First-principles data

crystal & case & method & remark & ΔE$_{B}$(Hf 4f7/2) relative to the substrate line [eV] \\
\hline
bare (001) surface of monoclinic HfO$_{2}$ & surface Hf atom (bonded to 4 O, and to 2 F of the adsorbate; 0.9 Å below the adsorbate-free surface's top heavy atom) beside reacted NF3 (split into N (on O) and 3 × F (on Hf)), θ = 0.95 nm⁻² & HSE06 ΔSCF on r²SCAN+rVV10 geometries & its lab check passed, but had no case like this; the surface is metastable, as it has a lower form; other products may be lower; less sure for a transition metal in a compound & 0.32 \\